formula  symmetry  method  HSE06 mean relative line width of the phonon modes at 300 K from the Peierls-Boltzmann equation [%]
V<sub>4</sub>MnZnK<sub>4</sub>O<sub>14</sub>  #12  Boltzmann equation in the hybrid HSE06  10.59